First-principles data

When a •N≡Si2Ga dangling bond with an added H, near the interface of Si₃N₄ on polar-face Al₀.₂₅Ga₀.₇₅N (1.3 Å into amorphous Si₃N₄ from interface 1 (metal-polar Al₀.₂₅Ga₀.₇₅N(0001)/Si₃N₄)) is calculated with HISS (remark: one site in one model; a lower structure may be missing; a form with H as a separate proton is probably lower; not checked against measurements), the binding energy (BE) relative to gas-phase atomic H (EF − E_VBM = 0 in Al₀.₂₅Ga₀.₇₅N, positive means bound) is 3.14 eV.